First-principles data

According to HSE06 hybrid DFT, the Si_Y–Ca_Y center in bixbyite Y2O3 (charge -1, spin 1/2, on the Y site with 6 O at a mean 2.28 Å and the Y site with 6 O at a mean 2.28 Å, about C1 symmetry, nucleus: Ca with 6 O at 2.27 to 2.71 Å, part of the defect, 6.62 Å from the atom with the most spin) (remark: this charge is never the stable one) has a C_Q(⁴³Ca) of 3.96 MHz, an asymmetry parameter of the electric-field-gradient (EFG) tensor of 0.67 and a N↑ − N↓ in the atom's Voronoi cell of 0.000 electrons.